DFT results

Calculations on BaZr3N4 [P63/mmc] with r2SCAN yield an interband ε2 (3 eV) of 2.4 and an interband ε2 (5 eV) of 6.7. With r2SCAN, we obtain for ScVRu2 [P4/mmm] an interband ε2 (0.5 eV) of 27, an interband ε2 (0.75 eV) of 28, an interband ε2 (1 eV) of 24, an interband ε2 (1.25 eV) of 23, an interband ε2 (1.5 eV) of 41 and an interband ε2 (2 eV) of 40.